Q: What does GGA-PBEsol give for Ga<sub>3</sub>Pd<sub>2</sub>Pr (No. 191) (remark: 4f moments left out)?
A: The magnetization M is 0.00 Bohr magnetons per atom.

Q: What does r²SCAN give for the (015) surface of Hf3Co4Ge2Si2 (Immm)?
A: The surface energy per unit area is 2.09 J/m².